DFT results

[r²SCAN+rVV10] Mo19S32 [#160]: density ρ = 4.96 g/cm^3, formation energy with respect to competing phases = 173 meV per atom, E_coh per atom = 4.93 eV per atom
[r²SCAN+U] Li2CrO3 [#12]: V/N = 8.4 A^3/atom